First-principles data

| Formula | Symmetry | Theory | Result |
|---|---|---|---|
| MoS$_3$ | P6$_3$, no. 173 | rSCAN | harmonic average of the effective mass of holes over crystal directions 2.938 m_0 |
| Zr2C | P-3m1 | MS1 | electronic DOS in a window of about ±0.2 eV centered on the Fermi energy 0.625 states/eV per atom; average electron speed at the Fermi level 3.144 10⁵ m/s |